Simulation summary

## ordered GaTe0.5S0.5 (space group P-3m1), atomically thin sheet, 1-layer-thick film
DFT-LDA results
effective mass of electrons: 0.19 m0

## BSe (space group Fmm2), sheet, 1 layer
v2-sregTM results
remark: doubtful
effective mass of electrons: 0.27 m0

## barium silver fluoride (BaAgF5) (space group P-1)
r2SCAN+D3(BJ)-ATM results
remark: doubtful
effective mass of electrons: 3.79 m0

## magnesium silver gallium selenide (Mg2AgGaSe4) (space group I-42m)
r²SCAN results
effective mass of electrons: 0.17 m0

## ZrSSe (space group P2/m), sheet, 3 layers
r2SCAN+D3(BJ) results
effective mass of electrons: 0.43 m0

## yttrium aluminum indium nitride (YAl2InN4) (space group P2/m)
GGA-PBEsol results
effective mass of electrons: 0.31 m0

## Y4Ag4Se3STe4 (space group Cm)
r²SCAN results
effective mass of electrons: 0.58 m0

## SrPb4Se2S3 (space group Immm)
r²SCAN results
remark: doubtful
effective mass of electrons: 0.43 m0

## MgZn4SeTe4 (space group Cm)
PBEsol+D3(BJ) results
effective mass of electrons: 0.12 m0

## WMoS3Te (space group Pm), sheet, 1 layer
rev-vdW-DF2 results
effective mass of electrons: 0.53 m0

## WSeS (space group C2/m)
GFN1-xTB (tight binding) results
remark: doubtful
effective mass of electrons: 0.82 m0

## Al2SnI2Br4 (space group P1)
SOGGA11 results
effective mass of electrons: 1.76 m0

## ordered Mg0.2Cd0.4Zn0.4S (space group Imm2)
HISS+SOC results
effective mass of electrons: 0.23 m0

## GdNbO4 (space group C2/c)
GGA-PBEsol results
remark: doubtful
effective mass of electrons: 3.00 m0

## Al2BPAs2 (space group P3m1)
r2SCAN-L results
effective mass of electrons: 0.18 m0

## FeGeOSe (space group Pca21)
r²SCAN results
remark: not the ground state
effective mass of electrons: 0.91 m0